| Compound | Method | Remark | Result |
|---|---|---|---|
| columbite CaNb2O6(110) grown on monoclinic La2Si2O7(011) | r2SCAN+rVV10 | - | work of separation 1.23 J/m²; shortest distance across 1.95 Å; interface dipole 2.05 eV |
| Im-3m Mo(110) on C2/c BeP2(11-1) | r2SCAN+rVV10 | this method failed a lab check: work of separation | work of separation 2.53 J/m² |
| C2/m BaBiO3(20-1) on R-3m NiBr2(0001) | r2SCAN+rVV10 with HSE06 band edges | - | valence offset (film less substrate) 2.09 eV; conduction offset (film less substrate) -0.60 eV |
| cubic K2O(110) grown on cubic BP(110) | r2SCAN+rVV10 with HSE06 band edges | - | valence offset (film less substrate) -2.05 eV; conduction offset (film less substrate) -0.78 eV |
| cubic LaS(100) grown on trigonal BaMg2P2(10-11) | r2SCAN+rVV10 | - | shortest distance across 2.54 Å; interface dipole -0.39 eV |
| cubic InP(110) grown on zinc-blende AlSb(110) | r2SCAN+rVV10 with HSE06 band edges | - | valence offset (film less substrate) -0.69 eV; conduction offset (film less substrate) -0.86 eV |
| orthorhombic YF3(101) grown on X1-La2SiO5(100) | r2SCAN+rVV10 with HSE06 band edges | - | valence offset (film less substrate) -3.31 eV; conduction offset (film less substrate) 0.76 eV |
| amorphous Sc0.6Ti0.4O1.7 on 4H-SiC | r2SCAN | a learned potential made the glass | insulator density 3.516 g/cm³; insulator's optical permittivity 4.293 |
| rhombohedral MoS2(0001) grown on scheelite-type SrZnF4(101) | r2SCAN+rVV10 | - | work of separation 0.31 J/m²; shortest distance across 2.64 Å; interface dipole -0.86 eV |
| orthorhombic CaZrO3(001) grown on half-Heusler YPtSb(110) | r2SCAN+rVV10 with HSE06 band edges | - | valence offset (film less substrate) -4.15 eV; conduction offset (film less substrate) 0.84 eV |
| hexagonal ZrB2(10-11) grown on tetragonal SrS2(001) | r2SCAN+rVV10 | - | shortest distance across 1.87 Å; interface dipole -1.16 eV |
| CdSe(0001) covered by HfRu | r2SCAN with HSE06 band edges | this method failed its lab check | electron barrier -0.27 eV; hole barrier 1.69 eV |
| GaSb(110) covered by PtGe | r2SCAN | - | interface energy 0.48 J/m² |
| AlP1−xSbx (x = 0.9375)/AlxGa1−xSb (x = 0.375) heterojunction, coherently strained to (110)-oriented GaSb | HSE06 with spin–orbit coupling | - | electron barrier from the first layer into the second -0.082 eV; hole barrier from the first layer into the second -0.338 eV; computed first layer's gap 1.468 eV; computed second layer's gap 1.047 eV |
| I-42d CuInSe2(101) on I-42d CdGeAs2(101), fit 2 | r2SCAN+rVV10 with HSE06 band edges | this method missed its lab check | valence offset (film less substrate) -0.65 eV; conduction offset (film less substrate) -0.36 eV |
| TaN(10-10) [P-6m2] grown on orthorhombic CrSBr(001) | r2SCAN+rVV10 | - | shortest distance across 3.45 Å; interface dipole -0.09 eV |
| Pb(001) coating on MgO(110) | r2SCAN+rVV10 with HSE06 band edges | - | electron barrier 3.18 eV |
| Si(110) covered by Hf2Si, with segregated Ge | r2SCAN with HSE06 band edges | this method failed its lab check | electron barrier 0.37 eV; hole barrier 0.74 eV |
| Ag(111) coating on corundum-structured Ga2O3(01−12) | r2SCAN+rVV10 | this method failed a lab check: a work of adhesion's change between two substrates | work of separation 1.06 J/m²; work of adhesion (at most twice the metal's surface energy) 1.06 J/m²; contact angle 98 degrees |
| 6H-SiC(000-1) covered by ZrSi2 | r2SCAN with HSE06 band edges | this method failed its lab check | electron barrier 1.73 eV; hole barrier 1.18 eV |
| HfSrO3 on a GaN substrate | r2SCAN | a learned potential made the glass | insulator density 6.504 g/cm³; insulator's optical permittivity 3.462 |
| delafossite PtCoO2(01-12) grown on trigonal HfS2(0001) | r2SCAN+rVV10 | this method failed a lab check: work of separation | work of separation 0.63 J/m² |
| NiGa on 3C-SiC(110) | r2SCAN | - | interface energy 1.88 J/m² |
| Zr(10-10)/phosphorene monolayer junction | r2SCAN+rVV10 | the sheet didn't stay whole | unrelaxed work of separation 5.752 J/m²; spacing 1.457 Å; work function of the contact 3.840 eV; change of vacuum level on adding the sheet 0.748 eV |